DFT results

## Zr-for-Ni substitution in amorphous Ni<sub>50</sub>Ta<sub>50</sub>, mean over sites
r2SCAN results
remark: not checked against measurements; a learned potential made the glass; some hops differ from the host atom's; only 1 site gave a value; sites were chosen for an easy hop of the host's atom
attractive interaction energy with a neighbouring Ni vacancy (negative if repulsive): 0.03 eV